Calculated properties

Formula; Space group; System; Functional; Volume [Å³ per atom]
Ga5NPAs3; Cm; under an applied pressure of 8 GPa; HSE06; 18.1